Calculated properties

crystal; system; functional; remark; result
bare cubic TaN(100), distorted; "surface Ta atom (bonded to 5 N, and to Br of the adsorbate; 0.5 Å below the adsorbate-free surface's top heavy atom; one of 2 alike) beside reacted Br2 (split into 2 × Br (on Ta)), coverage 0.65 per nm²"; r2SCAN+rVV10; "the thin slab distorts; the surface is metastable, as it has a lower form; other products may be lower"; "shortest Ta–N bond 2.20 Å; distance from Ta to its farthest bonded N neighbor 2.31 Å; tantalum–bromine bond distance to the adsorbate 2.55 Å"
reaction IrCp(CO)2* → IrCp(CO)* + CO* on Ir(100); -; r2SCAN+rVV10//rev-vdW-DF2; "this method puts whole depositions too far uphill; an adsorbate's ring lies on the surface, and has nearly left its metal"; reaction energy at infinite separation of the adsorbed species -0.47 eV
low-k organosilicate glass (SiCOH) with a 1:3 CH3:Si ratio (Si30C10O55H30 supercell); reaction Si-O + HBr → Si-Br + H-O of one molecule with one Si-O bond, representative scissile bond of 1.63 Å, attacked Si center bearing 3 O and 1 C, departing O 2-fold coordinated by Si with a bond angle of 144°; PBE0-D3(BJ) on r2SCAN+rVV10 geometries; "the glass is a bond-switching model; the attacked bond doesn't fully break"; calculated zone-center band gap of the reacted supercell 6.36 eV
6-layer WSe2 in the AbA/BcB/AbA/BcB/CaC/BcB stacking order; bottom-up stacking notation, uppercase anions; HSE06 on r2SCAN+rVV10 geometries; not checked against measurements; "layer 5 contribution to the CBM (layers counted from the bottom) 9 %; layer 6 contribution to the CBM (layers counted from the bottom) 3 %"